Calculated properties

Task: estimate the r²SCAN result for Cr₂AgYO₈ [I-4m2, No. 119].
Answer: density 4.44 g/cm3, signed distance to the hull of all other phases (positive above) 1 meV per atom and cohesion energy 5.16 eV per atom

Task: estimate the r²SCAN result for ordered BeTe₀.₇₅Se₀.₂₅ [P-4m2, No. 115].
Answer: maximum directional lattice thermal conductivity at 300 K from the Boltzmann transport equation with r2SCAN 44.29 W m-1 K-1

Task: estimate the r2SCAN+rVV10 result for Pt₂Te₃ [R-3m, No. 166].
Answer: a-axis plasma energy ħω_p 2.73 eV, plasma energy along the b direction 2.73 eV, plasma energy along the c direction 0.99 eV and largest plasma energy ħω_p along any direction 2.73 eV

Q: What does r²SCAN give for Ti₃Si₂ [P4/mbm, No. 127]?
A: The plasma frequency anisotropy ωp,mid/ωp,max along the principal axes is 0.68, the solar-weighted absorptance of a planar surface is 47 %, the daylight transmittance at a film thickness of 10 nm is 27 %, the plasmonic figure of merit −ε′/ε″ at 633 nm is 0.00, the power reflection coefficient at 633 nm is 50 % and the reflectance difference between polarizations at 633 nm is 1 points.

Q: What does Boltzmann equation in r2SCAN give for α-quartz-type gallium arsenate?
A: The off-diagonal share of the lattice thermal conductivity at 300 K from r2SCAN Boltzmann transport is 8.14 %, the lattice thermal conductivity anisotropy ratio κ_max/κ_min at 300 K (BTE, r2SCAN) is 1.80, the minimum principal component of κph(300 K) from the BTE at the r²SCAN level is 3.32 W m-1 K-1, the average frequency-normalised phonon broadening at 300 K at the r2SCAN level is 2.2 % and the average κL (r2SCAN, 300 K) is 4.2 W m-1 K-1.

Task: estimate the r2SCANh, of the electrons alone, at long wavelengths result for Pb3TiO5 [P21].
Answer: optical birefringence 0.081 and refractive index 2.186

Task: estimate the r2SCAN+rVV10, from the Fermi surface result for HfTe [P4/nmm].
Answer: direction-averaged plasma frequency 2.61 eV

Q: What does HSE06 give for MgCu₂SiTe₃S [Cm, No. 8]?
A: The theoretical Eg is 1.72 eV.

Q: What does BSE on r2SCAN give for SbI3Br2Cl6 [P-1]?
A: The chlorine K-edge XANES linear dichroic signal is 0.59 Mb and the BSE core-exciton binding energy of the first Cl K-edge peak is 2.1 eV.

Q: What does r²SCAN give for Cd₅Ca₂ [Ibam, No. 72]?
A: The density is 6.05 g/cm3, the signed distance to the hull of all other phases (positive above) is 52 meV per atom, the cohesion energy is 1.65 eV per atom and the DOS at the Fermi level is 0.46 per eV per atom.

Q: What does Boltzmann equation in r2SCAN+rVV10 give for Sc₄GeTe₄ [P4₁, No. 76] (temperature: 300) (remark: without scattering by electrons; metallic, and in good metals electrons carry most of the heat; the lattice part leaves out scattering by electrons, so may be too high)?
A: The r²SCAN+rVV10 κl,avg at T = 300 K is 4.18 W m-1 K-1, the minimum principal component of κph(300 K) from the BTE at the r²SCAN level is 4.05 W m-1 K-1 and the lattice thermal conductivity anisotropy ratio κ_max/κ_min at 300 K (BTE, r2SCAN) is 1.10.

Task: estimate the r2SCAN+rVV10 result for Ti₃GeO₈ [C222, No. 21].
Answer: density 4.29 g/cm3, signed distance to the hull of all other phases (positive above) 39 meV per atom and cohesion energy 6.44 eV per atom

Task: estimate the r²SCAN result for GaSc₄S₃ [I4/mmm, No. 139].
Answer: bulk modulus B 94 GPa

Q: What does r²SCAN give for Sc₃SeS₂ [P6₃mc, No. 186]?
A: The formation energy from the elements is -2.00 eV per atom.

Q: What does r²SCAN give for GaCo₄Y₄ [C2/m, No. 12]?
A: The G is 28 GPa and the Young's modulus (Y) is 76 GPa.

Task: estimate the r2SCAN+rVV10 result for the (010) surface of Ga₃CuP₂Se₂ [Fmm2, No. 42].
Answer: surface energy γ 1.08 J/m^2